With r2SCAN, we obtain for Bi2(SeO3)2(SeO4) (space group C2/c) (remark: without LO-TO splitting) a highest zone-center phonon of 879 cm-1.
Calculations on rhombohedral SrAl₂As₂O₇ (space group R32) with r2SCAN (remark: without LO-TO splitting) yield a highest zone-center phonon of 1054 cm-1.
Calculations on cubic InF₃ (space group Pm3̄m) with r2SCAN (remark: without LO-TO splitting) yield a highest zone-center phonon of 549 cm-1.
Calculations on C10H10CuN6O6 (space group P-1) with r2SCAN+rVV10 (remark: without LO-TO splitting) yield a highest zone-center phonon of 3246 cm-1.